[dielectric-dependent PBE0] Si3Ge–amorphous Mg0.9Sm0.1O1.05 interface (remark: a learned potential made the glass; this method failed its lab check; 4f levels left out): calculated insulator gap = 5.650 eV
[r2SCAN+rVV10 with HSE06 band edges] CaAl4O7(110)/Y2Si2O7(110) heterojunction: valence offset (film less substrate) = 0.55 eV, conduction offset (film less substrate) = -0.19 eV
[r2SCAN with HSE06 band edges] NiSb2 on a ZnTe(001) substrate (remark: this method failed its lab check): electron barrier = 1.57 eV, hole barrier = 0.39 eV
[dielectric-dependent PBE0] 1L-WSe2–amorphous Sc0.9Al0.1O1.5 interface (remark: a learned potential made the glass; this method failed its lab check): calculated insulator gap = 5.960 eV
[r2SCAN+rVV10] LaYO3(100)/cubic CdS(110): work of separation = 1.16 J/m², shortest distance across = 2.17 Å, interface dipole = -0.74 eV
[r2SCAN with HSE06 band edges] V3Sb on 3C-SiC(001) (remark: this method failed its lab check): electron barrier = 0.48 eV, hole barrier = 1.74 eV
[r2SCAN+rVV10] Ag(001) deposited on NaF(110): spacing = 2.59 Å
[DFT-r2SCAN] Si(111)/Ti5Si3(0001) heterointerface with Te atoms occupying Si sites, impurity sheet density 1.95×10¹⁴ cm⁻² (remark: another sort of site lies lower; the contact is strongly strained; the reference site may not be converged; a lone dopant may differ; an idealized interface; this method failed its lab check): segregation energy (from the interior of Si) = -2.16 eV, segregation energy (from the interior of Ti5Si3) = -0.70 eV, partition energy (inside Ti5Si3 less inside Si) = -1.47 eV
[r2SCAN with HSE06 band edges] HfB2 on a 3C-SiC(110) substrate (remark: this method failed its lab check): electron barrier = 0.82 eV, hole barrier = 1.40 eV
[DFT-r2SCAN] PtAl2 on InP(110): interface energy = 0.76 J/m²
[HSE06+SOC] In0.125Al0.25Ga0.625Sb/InAs0.75Sb0.25 on GaSb(001): electron barrier from the first layer into the second = -1.033 eV, hole barrier from the first layer into the second = 0.271 eV, calculated first layer's gap = 0.821 eV, calculated second layer's gap = 0.059 eV
[r2SCAN+rVV10 with HSE06 band edges] CuPd(110) deposited on La2O3(0001): electron barrier = 2.72 eV